{"compound": "YScO3/SrTiO3 on YAl0.25Lu0.75O3(001)", "method": "a dielectric-dependent hybrid + spin-orbit coupling", "remark": "this method failed a lab check: barrier for electrons", "electron barrier from YScO3 into SrTiO3 [eV]": -2.92}
{"compound": "Ge–Si0.40625Ge0.5625Sn0.03125 heterointerface, (001) orientation, at the in-plane lattice constant of Si", "method": "HSE06 + spin-orbit coupling", "electron barrier from Ge into Si0.40625Ge0.5625Sn0.03125 [eV]": -0.205, "hole barrier from Ge into Si0.40625Ge0.5625Sn0.03125 [eV]": 0.359, "computed Eg(Ge) [eV]": 0.455, "computed Eg(Si0.40625Ge0.5625Sn0.03125) [eV]": 0.608}
{"compound": "In0.125Ga0.875As0.0625Sb0.9375/InAs0.9375Sb0.0625 on GaSb(001)", "method": "HSE06 + spin-orbit coupling", "electron barrier from In0.125Ga0.875As0.0625Sb0.9375 into InAs0.9375Sb0.0625 [eV]": -0.714, "hole barrier from In0.125Ga0.875As0.0625Sb0.9375 into InAs0.9375Sb0.0625 [eV]": 0.510, "computed Eg(In0.125Ga0.875As0.0625Sb0.9375) [eV]": 0.413, "computed Eg(InAs0.9375Sb0.0625) [eV]": 0.208}
{"compound": "β-Al0.25In0.25Ga1.5O3–β-Al0.75In0.5Ga0.75O3 heterointerface, (−201) orientation, at the in-plane lattice constant of β-Al0.25In0.25Ga1.5O3", "method": "a dielectric-dependent hybrid + spin-orbit coupling", "electron barrier from β-Al0.25In0.25Ga1.5O3 into β-Al0.75In0.5Ga0.75O3 [eV]": 0.154, "computed Eg(β-Al0.25In0.25Ga1.5O3) [eV]": 4.95, "computed Eg(β-Al0.75In0.5Ga0.75O3) [eV]": 4.97}
{"compound": "Si0.125Ge0.875/Ge on Si(110)", "method": "HSE06 + spin-orbit coupling", "electron barrier from Si0.125Ge0.875 into Ge [eV]": 0.0124, "hole barrier from Si0.125Ge0.875 into Ge [eV]": -0.167, "computed Eg(Si0.125Ge0.875) [eV]": 0.328, "computed Eg(Ge) [eV]": 0.173}
{"compound": "Si0.34375Ge0.65625/Si on Si0.75Ge0.25(001)", "method": "HSE06 + spin-orbit coupling", "electron barrier from Si0.34375Ge0.65625 into Si [eV]": -0.391, "hole barrier from Si0.34375Ge0.65625 into Si [eV]": 0.563, "computed Eg(Si0.34375Ge0.65625) [eV]": 0.789, "computed Eg(Si) [eV]": 0.961}
{"compound": "Al0.1875In0.8125As–In0.6875Al0.25Ga0.0625As0.9375P0.0625 heterointerface, (001) orientation, at the in-plane lattice constant of InP", "method": "HSE06 + spin-orbit coupling", "electron barrier from Al0.1875In0.8125As into In0.6875Al0.25Ga0.0625As0.9375P0.0625 [eV]": 0.126, "hole barrier from Al0.1875In0.8125As into In0.6875Al0.25Ga0.0625As0.9375P0.0625 [eV]": 0.0953, "computed Eg(In0.8125Al0.1875As) [eV]": 0.751, "computed Eg(In0.6875Al0.25Ga0.0625As0.9375P0.0625) [eV]": 0.972}
{"compound": "In0.625Ga0.375As/In0.625Al0.375As0.1875P0.8125 on In0.625Al0.375As(001)", "method": "HSE06 + spin-orbit coupling", "electron barrier from In0.625Ga0.375As into In0.625Al0.375As0.1875P0.8125 [eV]": 0.794, "hole barrier from In0.625Ga0.375As into In0.625Al0.375As0.1875P0.8125 [eV]": 0.390, "computed Eg(In0.625Ga0.375As) [eV]": 0.514, "computed Eg(In0.625Al0.375As0.1875P0.8125) [eV]": 1.70}
{"compound": "Zn0.25Mg0.75S0.5625Se0.4375/Ge on GaAs(110)", "method": "HSE06 + spin-orbit coupling", "remark": "this method failed a lab check: barrier for electrons", "electron barrier from Zn0.25Mg0.75S0.5625Se0.4375 into Ge [eV]": -0.273}
{"compound": "Pb0.5Sr0.5ZrO3–KNbO3 heterointerface, (001) orientation, at the in-plane lattice constant of PrScO3", "method": "a dielectric-dependent hybrid + spin-orbit coupling", "remark": "this method failed a lab check: barrier for electrons", "electron barrier from Pb0.5Sr0.5ZrO3 into KNbO3 [eV]": -2.16}
{"compound": "ZnO–Zn0.75Cd0.25O heterointerface, (10−10) orientation, at the in-plane lattice constant of ZnO", "method": "HSE06 + spin-orbit coupling", "electron barrier from ZnO into Zn0.75Cd0.25O [eV]": -0.520, "computed Eg(ZnO) [eV]": 2.47, "computed Eg(Cd0.25Zn0.75O) [eV]": 1.92}
{"compound": "AlSb0.625As0.375–Al0.375In0.625As heterointerface, (110) orientation, at the in-plane lattice constant of GaAs0.4375Sb0.5625", "method": "HSE06 + spin-orbit coupling", "electron barrier from AlSb0.625As0.375 into Al0.375In0.625As [eV]": -0.506, "hole barrier from AlSb0.625As0.375 into Al0.375In0.625As [eV]": 0.302, "computed Eg(AlAs0.375Sb0.625) [eV]": 1.35, "computed Eg(In0.625Al0.375As) [eV]": 1.15}
{"compound": "GaAs/Al0.3125Ga0.6875As0.875Sb0.125 on GaAs(001)", "method": "HSE06 + spin-orbit coupling", "electron barrier from GaAs into Al0.3125Ga0.6875As0.875Sb0.125 [eV]": 0.228, "hole barrier from GaAs into Al0.3125Ga0.6875As0.875Sb0.125 [eV]": -0.0539, "computed Eg(GaAs) [eV]": 1.30, "computed Eg(Al0.3125Ga0.6875As0.875Sb0.125) [eV]": 1.48}
{"compound": "LaSc0.25Al0.75O3–Sr0.5Ba0.5TiO3 heterointerface, (001) orientation, at the in-plane lattice constant of SrTiO3", "method": "a dielectric-dependent hybrid + spin-orbit coupling", "remark": "this method failed a lab check: barrier for electrons", "electron barrier from LaSc0.25Al0.75O3 into Sr0.5Ba0.5TiO3 [eV]": -2.54}
{"compound": "Cd0.8125Zn0.1875Se–Hg0.5625Zn0.125Cd0.25Mg0.0625S0.4375Se0.5625 heterointerface, (001) orientation, at the in-plane lattice constant of Zn0.25Cd0.75Se", "method": "HSE06 + spin-orbit coupling", "electron barrier from Cd0.8125Zn0.1875Se into Hg0.5625Zn0.125Cd0.25Mg0.0625S0.4375Se0.5625 [eV]": -0.544, "hole barrier from Cd0.8125Zn0.1875Se into Hg0.5625Zn0.125Cd0.25Mg0.0625S0.4375Se0.5625 [eV]": -0.104, "computed Eg(Zn0.1875Cd0.8125Se) [eV]": 1.49, "computed Eg(Hg0.5625Zn0.125Cd0.25Mg0.0625S0.4375Se0.5625) [eV]": 0.842}
{"compound": "Ba0.5Pb0.5Hf0.25Ti0.75O3–BiIn0.25Sc0.75O3 heterointerface, (001) orientation, at the in-plane lattice constant of BiIn0.25Sc0.75O3", "method": "a dielectric-dependent hybrid + spin-orbit coupling", "remark": "this method failed a lab check: barrier for electrons", "electron barrier from Ba0.5Pb0.5Hf0.25Ti0.75O3 into BiIn0.25Sc0.75O3 [eV]": 1.01}
{"compound": "In0.875Ga0.125As0.125P0.875–InP heterointerface, (001) orientation, at the in-plane lattice constant of InP", "method": "HSE06 + spin-orbit coupling", "electron barrier from In0.875Ga0.125As0.125P0.875 into InP [eV]": 0.0480, "hole barrier from In0.875Ga0.125As0.125P0.875 into InP [eV]": 0.0973, "computed Eg(In0.875Ga0.125As0.125P0.875) [eV]": 1.24, "computed Eg(InP) [eV]": 1.38}
{"compound": "Ge–In0.5625Al0.4375As0.375P0.625 heterointerface, (110) orientation, at the in-plane lattice constant of Ge", "method": "HSE06 + spin-orbit coupling", "remark": "this method failed a lab check: barrier for electrons", "electron barrier from Ge into In0.5625Al0.4375As0.375P0.625 [eV]": 0.122}
{"compound": "InP–In0.5Al0.25Ga0.25As heterointerface, (001) orientation, at the in-plane lattice constant of InP", "method": "HSE06 + spin-orbit coupling", "electron barrier from InP into In0.5Al0.25Ga0.25As [eV]": -0.0619, "hole barrier from InP into In0.5Al0.25Ga0.25As [eV]": -0.309, "computed Eg(InP) [eV]": 1.38, "computed Eg(In0.5Al0.25Ga0.25As) [eV]": 1.01}
{"compound": "MgS–ZnSe heterointerface, (110) orientation, at the in-plane lattice constant of GaAs", "method": "HSE06 + spin-orbit coupling", "electron barrier from MgS into ZnSe [eV]": -0.597, "hole barrier from MgS into ZnSe [eV]": -1.62, "computed Eg(MgS) [eV]": 4.53, "computed Eg(ZnSe) [eV]": 2.32}
{"compound": "In0.4375Al0.5625As/In0.4375Ga0.5625As on In0.4375Ga0.5625As(001)", "method": "HSE06 + spin-orbit coupling", "electron barrier from In0.4375Al0.5625As into In0.4375Ga0.5625As [eV]": -0.581, "hole barrier from In0.4375Al0.5625As into In0.4375Ga0.5625As [eV]": -0.302, "computed Eg(In0.4375Al0.5625As) [eV]": 1.59, "computed Eg(In0.4375Ga0.5625As) [eV]": 0.710}
{"compound": "GaSb0.125As0.875–In0.1875Al0.6875Ga0.125As heterointerface, (001) orientation, at the in-plane lattice constant of GaAs", "method": "HSE06 + spin-orbit coupling", "electron barrier from GaSb0.125As0.875 into In0.1875Al0.6875Ga0.125As [eV]": 0.249, "hole barrier from GaSb0.125As0.875 into In0.1875Al0.6875Ga0.125As [eV]": 0.537, "computed Eg(GaAs0.875Sb0.125) [eV]": 1.06, "computed Eg(In0.1875Al0.6875Ga0.125As) [eV]": 1.84}
{"compound": "InP–ZnSe heterointerface, (110) orientation, at the in-plane lattice constant of ZnSe0.75Te0.25", "method": "HSE06 + spin-orbit coupling", "remark": "this method failed a lab check: barrier for electrons", "electron barrier from InP into ZnSe [eV]": 0.135}
{"compound": "GaP0.625As0.375–GaP heterointerface, (001) orientation, at the in-plane lattice constant of GaP", "method": "HSE06 + spin-orbit coupling", "electron barrier from GaP0.625As0.375 into GaP [eV]": 0.0155, "hole barrier from GaP0.625As0.375 into GaP [eV]": 0.313, "computed Eg(GaAs0.375P0.625) [eV]": 1.89, "computed Eg(GaP) [eV]": 2.22}